Compound & System & Functional & Remark & Binding energy of the two layers [J/m²] \\
\hline
CuI (copper(I) iodide) & 2D slab, two layers, parallel, I over I & r2SCAN+D3(BJ) & - & 0.182 \\
Bi$_2$Te$_2$S & 2D slab, two layers, parallel, Te over S & PET-MAD-S 1.6+D3(BJ) (machine-learned potential) & - & 0.327 \\
WSeTe & 2D slab, two layers, parallel, Te over W & PET-OMat-S+D3(BJ) (machine-learned potential) & - & 0.556 \\
CdBr2 & sheet, two layers, parallel, Br over a deeper Br & PBE+D3 & - & 0.189 \\
SnBiSbS$_4$ & 2D slab, two layers, turned 180°, S over a deeper S & rev-vdW-DF2 & - & 0.296 \\
InSe (indium monoselenide) & 2D slab, two layers, turned 180°, Se over a hollow & PET-MAD-S 1.6+D3(BJ) (machine-learned potential) & - & 0.298 \\
WSTe & sheet, two layers, parallel, S over W & LDA & - & 0.358 \\
MoSSe & 2D slab, two layers, turned 180°, S over a hollow & SevenNet-l3i5+D3(BJ) (machine-learned potential) & - & 0.535 \\
WS$_2$ (tungsten disulfide) & 2D slab, two layers, parallel, S over S & PBE+D3(BJ) & - & 0.359 \\
CdCl$_2$ (cadmium chloride) & 2D slab, two layers, turned 180°, Cl over Cd & PET-OMAD-S+D3(BJ) (machine-learned potential) & - & 0.262 \\
HfSe$_2$ (hafnium diselenide) & 2D slab, two layers, turned 180°, Se over Se & LDA & - & 0.108 \\
BiSbSTe$_2$ & 2D slab, two layers, parallel, Te over Te & PBE+D3(BJ) & - & 0.413 \\
PtSe$_2$ (platinum diselenide) & 2D slab, two layers, turned 180°, Se over Se & SevenNet-0+D3(BJ) (machine-learned potential) & - & 0.471 \\
BiSbSe$_2$Te & 2D slab, two layers, turned 180°, Se over Te & PBE+D3(BJ) & - & 0.389 \\
SnSe$_2$ (tin diselenide) & 2D slab, two layers, turned 180°, Se over Se & PET-MAD-S 1.6+D3(BJ) (machine-learned potential) & - & 0.170 \\
GeBi$_2$SeTe$_3$ & 2D slab, two layers, parallel, Se over Te & GGA-PBEsol & doubtful: it includes the strain energy of another functional's geometry & 0.104 \\
In2S3 & sheet, two layers, turned 180°, S over In & PBE+D3(BJ) & - & 0.329 \\
MoSeTe & 2D slab, two layers, parallel, Se over a hollow & LDA & - & 0.220 \\
SrPbPI & 2D slab, two layers, parallel, Pb over I & rev-vdW-DF2 & - & 0.163 \\
C (carbon) & 2D slab, two layers, parallel, C over a hollow & LDA & - & 0.152 \\
SnZnTe2 & sheet, two layers, parallel, Te over Zn & PET-OMat-S+D3(BJ) (machine-learned potential) & - & 0.373 \\
SnS$_2$ (tin disulfide) & 2D slab, two layers, parallel, S over S & PET-OMAD-S+D3(BJ) (machine-learned potential) & - & 0.289 \\
MoSTe & 2D slab, two layers, parallel, Te over Mo & LDA & - & 0.326 \\
Sb$_2$SeTe$_2$ & 2D slab, two layers, turned 180°, Se over Te & SevenNet-l3i5+D3(BJ) (machine-learned potential) & - & 0.210 \\
InGaSeTe & 2D slab, two layers, parallel, Te over In & r2SCAN+D3(BJ) & - & 0.244 \\
Bi$_2$SeTe$_2$ & 2D slab, two layers, parallel, Te over Se & LDA & - & 0.286 \\
SnSSe & 2D slab, two layers, turned 180°, Se over Se & PBE+D3(BJ) & - & 0.331 \\
Zn2AsBr & sheet, two layers, turned 180°, Br over Br & PET-OMAD-S+D3(BJ) (machine-learned potential) & - & 0.371 \\
ZrSSe & 2D slab, two layers, turned 180°, S over Zr & r2SCAN+rVV10 & - & 0.257 \\
InS & sheet, two layers, parallel, S over S & PBE+D3(BJ) & - & 0.177 \\
SbGaSe2S & sheet, two layers, parallel, Se over S & PBE+D3 & doubtful: it includes the strain energy of another functional's geometry & 0.208 \\
AsSbSe$_2$Te & 2D slab, two layers, parallel, Se over As & PET-MAD-S 1.6+D3(BJ) (machine-learned potential) & - & 0.344 \\